compound, system, theory, remark, "initial-state In 3d core-level binding-energy shift relative to the perfect crystal (single atom 2.9 Å from the defect center, lower value of the 2 inequivalent sites at that distance) [eV]", initial-state In 3d core-level binding energy shift relative to the pristine crystal for an atom 2.9 Å from the defect center (higher value of 2 inequivalent site types at that distance) [eV], "initial-state In 3d core-level binding-energy shift relative to the perfect crystal (single atom 3.2 Å from the defect center, lower value of the 2 inequivalent sites at that distance) [eV]", initial-state In 3d core-level binding energy shift relative to the pristine crystal for an atom 3.2 Å from the defect center (higher value of 2 inequivalent site types at that distance) [eV], In 3d binding energy shift relative to defect-free bulk in the initial-state approximation (single atom 3.8 Å from the defect centre) [eV]
cubic In2O3, "(W_In–O_i) defect complex, charge +1, on the In site with 6 O at 2.13 to 2.23 Å", DFT (r2SCAN), "such values missed their lab check, which had only other elements", 0.19, 0.32, 0.50, 0.57, 0.59